First-principles data

[PBE+D3(BJ)] Ca2SrF6(110) (space group Immm), 6.5-Å-thick slab: valence band maximum below the vacuum level = 7.80 eV
[PBE+D3(BJ)] TiZrHfSe6 (space group R3), 2D form, number of layers: 1: valence band maximum below the vacuum level = 5.26 eV
[DFT-PBE] HfGeTe4 (space group Cmc21), (110) surface, 7.7 Å film: valence band maximum below the vacuum level = 4.72 eV
[HSE06@PBE] HfPt2S6 (space group P-31m), sheet, 1 layer: valence band maximum below the vacuum level = 6.78 eV